Calculated properties

## CoTeMoO6, neutral Co vacancy in a sheet, 36-atom cell
r2SCAN+rVV10 results
remark: not the ground state
net spin moment of the cell: 11 μB
largest spin moment on one atom: 2.950 μB

## Ba2RuFeO6 (Fm-3m), S substituting for O, 1 in 24
HSE06 results
remark: not the ground state; doubtful: the cells may be in different spin or electronic states, so their differences needn't come from the stated change
net spin moment of the cell: 26 μB

## RbGd₂CuS₄ (Cmcm), Lu dopant on a Gd site (LuGd), 25% Lu doping
PBEsol+U results
net spin moment of the cell: 21 μB
largest spin moment on one atom: 6.867 μB

## AlBN₂ (P3m1), neutral B vacancy (VB), 36-site supercell
PBEsol results
remark: doubtful: the moment doesn't fit the electron count, so bands are partly filled on this k-mesh
net spin moment of the cell: 1.222 μB
largest spin moment on one atom: 0.248 μB